Simulation summary

Within r2SCAN+rVV10, cubic (B1) GaN with 2.08% cation-site Zn and 2.08% anion-site O substitution (stress-free, one quasi-random Ga47ZnN47O cell) is found to have an effective coordination of Ga atoms of 6.0, a mean bond length at Ga sites of 2.104 Å, an effective coordination of Zn atoms of 6.0, a mean bond length at Zn sites of 2.184 Å, an effective coordination of N atoms of 6.0 and a mean bond length at N sites of 2.104 Å.
rock salt-type GaN:Er (16.7% of cations) (stress-free, one quasi-random Ga40Er8N48 cell) was studied in r2SCAN+rVV10, where its effective coordination of Ga atoms equals 4.6, its mean bond length at Ga sites equals 2.050 Å, its effective coordination of Er atoms equals 5.7, its mean bond length at Er sites equals 2.338 Å, its effective coordination of N atoms equals 4.5 and its mean bond length at N sites equals 2.077 Å.